Relaxed structures from a DFT study of a neutral Te atom on Si's site in clean Si(001)-2×1, strained by +1.5% in its plane

They can include metastable forms and reference structures, such as a clean host or a free molecule. Learned potentials proposed many of the starting structures, and made any amorphous part.

A slab (H32Si223Te), relaxed in r2SCAN+rVV10 with the first 64 atoms held:
256
Lattice="15.6054 0 0 0 15.6054 0 0 0 30" pbc="T T F"
H 1.144 1.951 6
H 2.758 1.951 6
H 5.045 1.951 6
H 6.659 1.951 6
H 8.946 1.951 6
H 10.56 1.951 6
H 12.848 1.951 6
H 14.462 1.951 6
H 1.144 5.852 6
H 2.758 5.852 6
H 5.045 5.852 6
H 6.659 5.852 6
H 8.946 5.852 6
H 10.56 5.852 6
H 12.848 5.852 6
H 14.462 5.852 6
H 1.144 9.753 6
H 2.758 9.753 6
H 5.045 9.753 6
H 6.659 9.753 6
H 8.946 9.753 6
H 10.56 9.753 6
H 12.848 9.753 6
H 14.462 9.753 6
H 1.144 13.655 6
H 2.758 13.655 6
H 5.045 13.655 6
H 6.659 13.655 6
H 8.946 13.655 6
H 10.56 13.655 6
H 12.848 13.655 6
H 14.462 13.655 6
Si 0 1.951 6.955
Si 3.901 1.951 6.955
Si 7.803 1.951 6.955
Si 11.704 1.951 6.955
Si 0 5.852 6.955
Si 3.901 5.852 6.955
Si 7.803 5.852 6.955
Si 11.704 5.852 6.955
Si 0 9.753 6.955
Si 3.901 9.753 6.955
Si 7.803 9.753 6.955
Si 11.704 9.753 6.955
Si 0 13.655 6.955
Si 3.901 13.655 6.955
Si 7.803 13.655 6.955
Si 11.704 13.655 6.955
Si 0 0 8.3
Si 3.901 0 8.3
Si 7.803 0 8.3
Si 11.704 0 8.3
Si 0 3.901 8.3
Si 3.901 3.901 8.3
Si 7.803 3.901 8.3
Si 11.704 3.901 8.3
Si 0 7.803 8.3
Si 3.901 7.803 8.3
Si 7.803 7.803 8.3
Si 11.704 7.803 8.3
Si 0 11.704 8.3
Si 3.901 11.704 8.3
Si 7.803 11.704 8.3
Si 11.704 11.704 8.3
Si 1.951 0 9.637
Si 5.852 0 9.647
Si 9.754 0 9.639
Si 13.655 0 9.647
Si 1.951 3.901 9.639
Si 5.852 3.901 9.647
Si 9.753 3.901 9.639
Si 13.655 3.901 9.647
Si 1.951 7.803 9.637
Si 5.852 7.803 9.646
Si 9.754 7.803 9.638
Si 13.655 7.803 9.646
Si 1.951 11.704 9.639
Si 5.852 11.704 9.647
Si 9.753 11.704 9.639
Si 13.655 11.704 9.647
Si 1.951 1.949 10.979
Si 9.753 1.95 10.98
Si 5.852 1.95 10.994
Si 13.655 1.95 10.994
Si 1.951 5.854 10.977
Si 5.851 5.853 10.992
Si 9.753 5.853 10.978
Si 13.655 5.853 10.992
Si 1.951 9.752 10.977
Si 5.851 9.753 10.992
Si 9.753 9.753 10.978
Si 13.655 9.753 10.992
Si 1.951 13.656 10.979
Si 5.852 13.655 10.994
Si 9.753 13.655 10.979
Si 13.655 13.655 10.994
Si 0.009 1.948 12.329
Si 3.893 1.949 12.33
Si 7.811 1.949 12.331
Si 11.695 1.95 12.331
Si 0.009 5.854 12.328
Si 3.892 5.854 12.328
Si 7.811 5.853 12.328
Si 11.696 5.853 12.328
Si 0.009 9.751 12.328
Si 3.892 9.752 12.328
Si 7.811 9.752 12.328
Si 11.696 9.753 12.328
Si 0.009 13.657 12.329
Si 3.892 13.657 12.33
Si 7.811 13.656 12.331
Si 11.695 13.656 12.331
Si 0.01 0 13.678
Si 3.887 0 13.679
Si 7.812 0 13.678
Si 11.69 0 13.677
Si 0.018 3.902 13.667
Si 3.887 3.903 13.668
Si 7.817 3.902 13.67
Si 11.696 3.903 13.672
Si 0.01 7.802 13.675
Si 3.886 7.803 13.675
Si 7.81 7.802 13.674
Si 11.691 7.803 13.672
Si 0.018 11.703 13.667
Si 3.887 11.703 13.668
Si 7.817 11.702 13.67
Si 11.696 11.703 13.672
Si 5.85 0 14.999
Si 9.75 0 15.049
Si 13.65 0 14.996
Si 1.953 3.903 15.042
Si 5.851 3.901 14.98
Si 9.756 3.902 15.041
Si 13.663 3.9 14.982
Si 1.948 7.803 15.048
Si 5.849 7.803 14.994
Si 9.75 7.803 15.041
Si 13.651 7.803 14.992
Si 1.953 11.702 15.042
Si 5.851 11.704 14.981
Si 9.756 11.703 15.041
Si 13.664 11.705 14.982
Si 1.948 0 15.05
Si 5.846 1.961 16.322
Si 13.661 1.957 16.322
Si 5.843 5.845 16.319
Si 13.664 5.847 16.318
Si 5.843 9.76 16.32
Si 13.664 9.759 16.318
Si 5.846 13.645 16.322
Si 13.661 13.648 16.321
Si 1.949 1.957 16.4
Si 9.754 1.956 16.401
Si 1.949 5.851 16.402
Si 9.754 5.853 16.397
Si 1.949 9.754 16.402
Si 9.754 9.752 16.397
Si 1.949 13.649 16.4
Si 9.754 13.649 16.401
Si 3.938 1.958 17.706
Si 7.758 1.966 17.699
Si 11.75 1.963 17.699
Si 15.567 1.956 17.709
Si 3.939 5.848 17.71
Si 7.759 5.834 17.696
Si 11.749 5.834 17.696
Si 15.566 5.85 17.712
Si 3.939 9.757 17.709
Si 7.759 9.771 17.697
Si 11.749 9.771 17.696
Si 15.566 9.756 17.712
Si 3.938 13.647 17.707
Si 7.758 13.64 17.699
Si 11.75 13.642 17.699
Si 15.567 13.65 17.709
Si 3.954 0 19.035
Si 7.736 0 19.014
Si 11.798 0 19.019
Si 15.577 0 19.042
Si 3.957 7.802 19.046
Si 7.678 7.803 18.989
Si 11.866 7.803 18.988
Si 3.928 3.904 19.062
Si 7.723 3.908 19.074
Si 11.755 3.905 19.07
Si 15.536 3.904 19.06
Si 15.575 7.803 19.052
Si 3.929 11.701 19.062
Si 7.723 11.698 19.074
Si 11.755 11.7 19.07
Si 15.536 11.702 19.06
Si 9.766 0.001 20.178
Si 1.97 0 20.282
Si 9.736 3.802 20.275
Si 1.925 3.901 20.298
Si 1.969 7.803 20.29
Si 1.925 11.704 20.297
Si 9.736 11.806 20.275
Te 9.776 7.802 20.44
Si 5.854 0 20.479
Si 13.688 0 20.494
Si 5.823 3.9 20.524
Si 13.639 3.898 20.53
Si 5.85 7.802 20.521
Si 13.696 7.803 20.533
Si 5.823 11.705 20.524
Si 13.639 11.707 20.53
Si 9.785 1.856 21.524
Si 9.785 13.752 21.524
Si 1.948 1.945 21.595
Si 1.946 5.856 21.596
Si 1.944 9.75 21.596
Si 1.948 13.66 21.595
Si 5.812 1.934 21.883
Si 13.669 1.933 21.896
Si 5.804 5.852 21.911
Si 13.669 5.852 21.922
Si 5.805 9.753 21.912
Si 13.669 9.754 21.922
Si 5.811 13.671 21.883
Si 13.669 13.672 21.897
Si 9.771 5.196 22.115
Si 9.772 10.413 22.115
Si 7.918 1.942 23.018
Si 7.918 13.664 23.017
Si 3.766 1.843 23.13
Si 11.578 1.812 23.057
Si 0.122 2.037 23.122
Si 0.131 5.759 23.129
Si 3.752 5.958 23.137
Si 3.75 9.647 23.136
Si 0.129 9.846 23.131
Si 0.123 13.566 23.121
Si 3.766 13.762 23.13
Si 11.578 13.795 23.058
Si 7.811 5.894 23.229
Si 7.812 9.711 23.227
Si 11.675 6.007 23.256
Si 11.675 9.6 23.256
Si 0.994 -0.001 23.842
Si 8.905 0 23.844
Si 2.908 3.897 23.83
Si 0.994 7.803 23.847
Si 2.904 11.708 23.827
Si 10.958 3.9 23.969
Si 10.959 11.708 23.971
Si 8.673 3.899 24.087
Si 8.796 7.803 24.094
Si 8.674 11.707 24.085
Si 0.683 3.895 24.52
Si 0.682 11.71 24.523
Si 3.221 0 24.553
Si 11.119 0.001 24.561
Si 3.219 7.803 24.564
Si 11.086 7.804 24.684

A slab (H32Si223Te), relaxed in r2SCAN+rVV10 with the first 64 atoms held:
256
Lattice="15.6054 0 0 0 15.6054 0 0 0 30" pbc="T T F"
H 1.144 1.951 6
H 2.758 1.951 6
H 5.045 1.951 6
H 6.659 1.951 6
H 8.946 1.951 6
H 10.56 1.951 6
H 12.848 1.951 6
H 14.462 1.951 6
H 1.144 5.852 6
H 2.758 5.852 6
H 5.045 5.852 6
H 6.659 5.852 6
H 8.946 5.852 6
H 10.56 5.852 6
H 12.848 5.852 6
H 14.462 5.852 6
H 1.144 9.753 6
H 2.758 9.753 6
H 5.045 9.753 6
H 6.659 9.753 6
H 8.946 9.753 6
H 10.56 9.753 6
H 12.848 9.753 6
H 14.462 9.753 6
H 1.144 13.655 6
H 2.758 13.655 6
H 5.045 13.655 6
H 6.659 13.655 6
H 8.946 13.655 6
H 10.56 13.655 6
H 12.848 13.655 6
H 14.462 13.655 6
Si 0 1.951 6.955
Si 3.901 1.951 6.955
Si 7.803 1.951 6.955
Si 11.704 1.951 6.955
Si 0 5.852 6.955
Si 3.901 5.852 6.955
Si 7.803 5.852 6.955
Si 11.704 5.852 6.955
Si 0 9.753 6.955
Si 3.901 9.753 6.955
Si 7.803 9.753 6.955
Si 11.704 9.753 6.955
Si 0 13.655 6.955
Si 3.901 13.655 6.955
Si 7.803 13.655 6.955
Si 11.704 13.655 6.955
Si 0 0 8.3
Si 3.901 0 8.3
Si 7.803 0 8.3
Si 11.704 0 8.3
Si 0 3.901 8.3
Si 3.901 3.901 8.3
Si 7.803 3.901 8.3
Si 11.704 3.901 8.3
Si 0 7.803 8.3
Si 3.901 7.803 8.3
Si 7.803 7.803 8.3
Si 11.704 7.803 8.3
Si 0 11.704 8.3
Si 3.901 11.704 8.3
Si 7.803 11.704 8.3
Si 11.704 11.704 8.3
Si 1.951 3.9 9.639
Si 5.852 3.899 9.646
Si 9.754 3.899 9.638
Si 13.655 3.9 9.646
Si 1.95 7.804 9.639
Si 5.852 7.805 9.646
Si 9.753 7.805 9.638
Si 13.655 7.804 9.646
Si 1.95 11.706 9.639
Si 5.852 11.706 9.647
Si 9.753 11.706 9.639
Si 13.655 11.706 9.646
Si 1.95 15.603 9.639
Si 5.852 15.603 9.647
Si 9.753 15.603 9.639
Si 13.655 15.603 9.646
Si 1.946 1.948 10.977
Si 5.85 1.949 10.993
Si 9.755 1.949 10.979
Si 13.659 1.948 10.991
Si 1.947 5.852 10.978
Si 5.848 5.852 10.989
Si 9.757 5.852 10.975
Si 13.659 5.852 10.991
Si 1.946 9.756 10.977
Si 5.85 9.755 10.993
Si 9.755 9.755 10.979
Si 13.659 9.756 10.991
Si 1.95 13.655 10.982
Si 5.851 13.655 10.996
Si 9.754 13.654 10.983
Si 13.656 13.655 10.996
Si 0.008 1.947 12.334
Si 3.888 1.94 12.325
Si 7.811 1.942 12.328
Si 11.7 1.94 12.325
Si 0.008 5.852 12.335
Si 3.891 5.853 12.327
Si 7.811 5.851 12.319
Si 11.698 5.853 12.326
Si 0.008 9.757 12.334
Si 3.889 9.764 12.325
Si 7.811 9.762 12.329
Si 11.7 9.764 12.325
Si 0.008 13.654 12.334
Si 3.893 13.655 12.334
Si 7.811 13.654 12.332
Si 11.697 13.655 12.333
Si 0.009 3.899 13.677
Si 3.864 3.895 13.661
Si 7.811 3.903 13.662
Si 11.712 3.895 13.66
Si 0.015 7.805 13.676
Si 3.871 7.81 13.663
Si 7.818 7.8 13.661
Si 11.717 7.81 13.662
Si 0.009 11.706 13.681
Si 3.882 11.707 13.681
Si 7.811 11.706 13.682
Si 11.694 11.707 13.68
Si 0.015 15.603 13.68
Si 3.888 15.603 13.681
Si 7.817 15.603 13.68
Si 11.7 15.603 13.681
Si 5.838 3.855 14.964
Si 9.76 3.854 15.016
Si 13.656 3.895 15.003
Si 5.848 7.849 14.966
Si 13.665 7.81 15.003
Si 9.766 7.85 15.018
Si 5.846 11.711 14.997
Si 9.752 11.712 15.047
Si 13.653 11.708 15.001
Si 5.854 15.598 14.996
Si 9.758 15.597 15.046
Si 13.661 15.602 15.001
Si 1.942 3.895 15.055
Si 1.948 7.81 15.055
Si 1.946 11.708 15.054
Si 1.951 15.602 15.054
Si 5.64 5.851 16.193
Si 5.833 1.937 16.343
Si 13.661 1.945 16.336
Si 9.962 5.851 16.266
Si 13.676 5.852 16.326
Si 5.835 9.768 16.345
Si 13.662 9.759 16.336
Si 5.846 13.655 16.341
Si 13.657 13.655 16.339
Si 1.944 1.946 16.411
Si 9.77 1.935 16.416
Si 1.927 5.852 16.401
Si 1.945 9.759 16.411
Si 9.769 9.77 16.418
Si 1.948 13.655 16.414
Si 9.757 13.655 16.415
Si 3.927 1.938 17.725
Si 7.763 1.896 17.696
Si 11.755 1.936 17.723
Si 15.566 1.948 17.725
Te 7.756 5.849 17.733
Si 15.565 5.852 17.735
Si 3.928 9.765 17.726
Si 7.765 9.816 17.7
Si 11.756 9.765 17.723
Si 15.567 9.759 17.726
Si 3.936 13.656 17.722
Si 7.762 13.656 17.714
Si 11.746 13.655 17.72
Si 15.566 13.655 17.723
Si 3.885 5.853 17.754
Si 11.799 5.853 17.758
Si 3.961 3.883 19.07
Si 11.79 3.881 19.07
Si 15.573 3.896 19.07
Si 3.925 7.821 19.074
Si 11.754 7.823 19.072
Si 15.538 7.81 19.069
Si 3.967 11.712 19.074
Si 7.768 11.733 19.088
Si 11.778 11.711 19.072
Si 15.572 11.708 19.071
Si 3.927 15.599 19.076
Si 7.728 15.583 19.083
Si 11.74 15.598 19.074
Si 15.534 15.604 19.069
Si 7.783 3.673 19.242
Si 7.748 8.038 19.246
Si 1.922 -0.001 20.307
Si 1.968 3.899 20.312
Si 1.923 7.807 20.315
Si 1.97 11.707 20.305
Si 9.781 11.712 20.303
Si 9.733 15.597 20.301
Si 9.826 3.89 20.355
Si 9.783 7.81 20.354
Si 13.633 -0.001 20.528
Si 13.688 3.9 20.536
Si 13.641 7.807 20.536
Si 5.867 11.713 20.533
Si 13.681 11.707 20.528
Si 5.817 15.601 20.533
Si 5.829 3.89 20.576
Si 5.779 7.819 20.58
Si 1.948 1.946 21.615
Si 9.752 1.917 21.639
Si 9.743 5.85 21.641
Si 1.95 5.852 21.612
Si 1.95 9.762 21.616
Si 9.752 9.784 21.637
Si 1.947 13.655 21.614
Si 9.751 13.655 21.616
Si 5.837 1.925 21.948
Si 13.656 1.947 21.919
Si 5.85 5.854 21.945
Si 13.657 5.853 21.917
Si 5.839 9.781 21.947
Si 13.658 9.761 21.919
Si 5.844 13.657 21.928
Si 13.655 13.655 21.916
Si 0.117 1.855 23.132
Si 7.916 1.851 23.145
Si 3.765 2.044 23.146
Si 11.595 2.043 23.143
Si 3.769 5.757 23.138
Si 11.592 5.763 23.136
Si 0.12 5.947 23.131
Si 0.119 9.661 23.133
Si 7.917 9.664 23.143
Si 3.767 9.864 23.148
Si 11.594 9.858 23.14
Si 3.772 13.559 23.137
Si 11.587 13.564 23.127
Si 0.115 13.75 23.128
Si 7.919 13.754 23.131
Si 7.918 5.948 23.151
Si 10.713 0 23.838
Si 0.986 3.9 23.839
Si 8.79 3.898 23.84
Si 2.91 7.809 23.841
Si 10.714 7.81 23.829
Si 0.985 11.707 23.841
Si 8.79 11.711 23.84
Si 2.898 15.602 23.844
Si 3.21 3.903 24.544
Si 11.016 3.905 24.528
Si 0.684 7.803 24.529
Si 8.492 7.809 24.538
Si 11.017 11.714 24.527
Si 0.672 15.603 24.532
Si 8.488 15.6 24.538
Si 3.208 11.715 24.552

A slab (H32Si223Te), relaxed in r2SCAN+rVV10 with the first 64 atoms held:
256
Lattice="15.6054 0 0 0 15.6054 0 0 0 30" pbc="T T F"
H 1.144 1.951 6
H 2.758 1.951 6
H 5.045 1.951 6
H 6.659 1.951 6
H 8.946 1.951 6
H 10.56 1.951 6
H 12.848 1.951 6
H 14.462 1.951 6
H 1.144 5.852 6
H 2.758 5.852 6
H 5.045 5.852 6
H 6.659 5.852 6
H 8.946 5.852 6
H 10.56 5.852 6
H 12.848 5.852 6
H 14.462 5.852 6
H 1.144 9.753 6
H 2.758 9.753 6
H 5.045 9.753 6
H 6.659 9.753 6
H 8.946 9.753 6
H 10.56 9.753 6
H 12.848 9.753 6
H 14.462 9.753 6
H 1.144 13.655 6
H 2.758 13.655 6
H 5.045 13.655 6
H 6.659 13.655 6
H 8.946 13.655 6
H 10.56 13.655 6
H 12.848 13.655 6
H 14.462 13.655 6
Si 0 1.951 6.955
Si 3.901 1.951 6.955
Si 7.803 1.951 6.955
Si 11.704 1.951 6.955
Si 0 5.852 6.955
Si 3.901 5.852 6.955
Si 7.803 5.852 6.955
Si 11.704 5.852 6.955
Si 0 9.753 6.955
Si 3.901 9.753 6.955
Si 7.803 9.753 6.955
Si 11.704 9.753 6.955
Si 0 13.655 6.955
Si 3.901 13.655 6.955
Si 7.803 13.655 6.955
Si 11.704 13.655 6.955
Si 0 0 8.3
Si 3.901 0 8.3
Si 7.803 0 8.3
Si 11.704 0 8.3
Si 0 3.901 8.3
Si 3.901 3.901 8.3
Si 7.803 3.901 8.3
Si 11.704 3.901 8.3
Si 0 7.803 8.3
Si 3.901 7.803 8.3
Si 7.803 7.803 8.3
Si 11.704 7.803 8.3
Si 0 11.704 8.3
Si 3.901 11.704 8.3
Si 7.803 11.704 8.3
Si 11.704 11.704 8.3
Si 1.95 3.9 9.639
Si 5.852 3.899 9.646
Si 9.753 3.899 9.638
Si 13.655 3.9 9.646
Si 1.951 7.804 9.639
Si 5.852 7.804 9.645
Si 9.754 7.805 9.638
Si 13.655 7.804 9.647
Si 1.95 11.707 9.639
Si 5.852 11.706 9.647
Si 9.753 11.706 9.639
Si 13.655 11.706 9.646
Si 1.95 15.603 9.639
Si 5.852 15.603 9.647
Si 9.753 15.603 9.639
Si 13.655 15.603 9.646
Si 1.946 1.949 10.978
Si 5.85 1.949 10.993
Si 9.755 1.949 10.979
Si 13.659 1.948 10.991
Si 1.947 5.852 10.978
Si 5.848 5.852 10.989
Si 9.757 5.852 10.975
Si 13.659 5.852 10.992
Si 1.946 9.756 10.977
Si 5.85 9.755 10.992
Si 9.755 9.755 10.979
Si 13.659 9.756 10.991
Si 1.95 13.655 10.982
Si 5.851 13.655 10.996
Si 9.754 13.655 10.983
Si 13.656 13.655 10.996
Si 0.008 1.946 12.334
Si 3.889 1.94 12.326
Si 7.811 1.941 12.329
Si 11.7 1.94 12.326
Si 0.008 5.852 12.335
Si 3.89 5.852 12.327
Si 7.811 5.852 12.319
Si 11.698 5.851 12.327
Si 0.008 9.756 12.334
Si 3.888 9.765 12.325
Si 7.811 9.761 12.328
Si 11.7 9.765 12.325
Si 0.008 13.655 12.334
Si 3.893 13.655 12.334
Si 7.811 13.655 12.332
Si 11.697 13.654 12.333
Si 0.015 3.899 13.676
Si 3.871 3.895 13.663
Si 7.818 3.903 13.661
Si 11.717 3.895 13.663
Si 0.009 7.804 13.677
Si 3.864 7.81 13.66
Si 7.811 7.8 13.662
Si 11.712 7.81 13.66
Si 0.015 11.705 13.68
Si 3.888 11.707 13.681
Si 7.817 11.706 13.681
Si 11.7 11.707 13.681
Si 0.009 15.603 13.681
Si 3.882 15.604 13.681
Si 7.811 15.603 13.682
Si 11.694 15.603 13.68
Si 5.848 3.855 14.966
Si 9.766 3.854 15.019
Si 13.665 3.894 15.004
Si 5.838 7.849 14.964
Si 13.656 7.809 15.003
Si 9.76 7.851 15.016
Si 5.854 11.711 14.996
Si 9.758 11.712 15.047
Si 13.661 11.707 15.001
Si 5.846 15.598 14.997
Si 9.752 15.597 15.047
Si 13.653 15.601 15.002
Si 1.948 3.894 15.056
Si 1.942 7.809 15.055
Si 1.951 11.707 15.053
Si 1.946 15.601 15.054
Si 5.64 5.852 16.192
Si 5.835 1.936 16.346
Si 13.662 1.945 16.337
Si 9.963 5.854 16.266
Si 13.677 5.852 16.326
Si 5.833 9.767 16.343
Si 13.661 9.759 16.336
Si 5.846 13.654 16.341
Si 13.657 13.654 16.339
Si 1.945 1.944 16.411
Si 9.77 1.934 16.418
Si 1.928 5.851 16.402
Si 1.944 9.758 16.411
Si 9.769 9.769 16.416
Si 1.948 13.654 16.414
Si 9.757 13.654 16.415
Si 3.928 1.939 17.727
Si 7.765 1.889 17.701
Si 11.756 1.938 17.723
Si 15.567 1.945 17.726
Te 7.756 5.856 17.733
Si 15.566 5.852 17.735
Si 3.927 9.766 17.725
Si 7.763 9.808 17.696
Si 11.754 9.767 17.723
Si 15.566 9.756 17.725
Si 3.936 13.653 17.722
Si 7.763 13.654 17.714
Si 11.747 13.653 17.721
Si 15.566 13.654 17.723
Si 3.886 5.85 17.754
Si 11.8 5.851 17.757
Si 3.924 3.882 19.074
Si 11.754 3.881 19.072
Si 15.538 3.895 19.069
Si 3.962 7.82 19.07
Si 11.79 7.823 19.07
Si 15.574 7.807 19.07
Si 3.927 11.71 19.076
Si 7.728 11.727 19.083
Si 11.74 11.71 19.074
Si 15.534 11.706 19.069
Si 3.967 15.597 19.074
Si 7.768 15.576 19.088
Si 11.778 15.597 19.072
Si 15.572 15.601 19.071
Si 7.747 3.669 19.245
Si 7.784 8.032 19.243
Si 1.922 3.898 20.315
Si 1.969 7.804 20.311
Si 1.922 11.706 20.306
Si 9.733 11.714 20.302
Si 1.97 15.601 20.305
Si 9.782 15.598 20.304
Si 9.782 3.896 20.354
Si 9.827 7.815 20.356
Si 13.641 3.897 20.536
Si 13.688 7.804 20.536
Si 5.817 11.709 20.533
Si 13.633 11.704 20.528
Si 5.867 15.597 20.534
Si 13.681 15.602 20.528
Si 5.778 3.886 20.58
Si 5.829 7.814 20.577
Si 1.95 1.942 21.616
Si 9.754 1.921 21.637
Si 1.951 5.852 21.613
Si 9.744 5.855 21.643
Si 1.949 9.758 21.613
Si 9.752 9.789 21.639
Si 1.947 13.654 21.615
Si 9.751 13.656 21.617
Si 5.84 1.923 21.947
Si 13.658 1.943 21.919
Si 5.851 5.851 21.947
Si 13.658 5.85 21.917
Si 5.838 9.778 21.947
Si 13.656 9.757 21.919
Si 5.845 13.652 21.929
Si 13.654 13.653 21.916
Si 3.767 1.842 23.147
Si 11.595 1.847 23.142
Si 0.12 2.042 23.132
Si 7.919 2.04 23.142
Si 0.121 5.755 23.13
Si 3.77 5.949 23.14
Si 11.593 5.94 23.137
Si 3.765 9.659 23.146
Si 11.594 9.663 23.143
Si 0.118 9.846 23.132
Si 7.916 9.854 23.146
Si 0.114 13.558 23.129
Si 7.919 13.554 23.132
Si 11.587 13.747 23.127
Si 3.773 13.751 23.137
Si 7.918 5.755 23.153
Si 2.908 3.897 23.84
Si 10.714 3.894 23.831
Si 0.989 7.801 23.838
Si 8.786 7.806 23.841
Si 2.902 11.708 23.845
Si 10.711 11.706 23.838
Si 0.986 15.601 23.841
Si 8.79 15.597 23.839
Si 0.682 3.899 24.53
Si 8.491 3.893 24.541
Si 3.213 7.801 24.55
Si 11.014 7.801 24.523
Si 0.675 11.704 24.529
Si 8.487 11.708 24.543
Si 11.018 15.597 24.529
Si 3.208 15.596 24.551
